RbLiCd2Bi2 in P-3m1, temperature: 300
functional: scattering in proportion to the density of states in PBEsol with spin-orbit coupling
undoped Seebeck coefficient at 300 K (scattering rate proportional to the DOS): -127 μV K⁻¹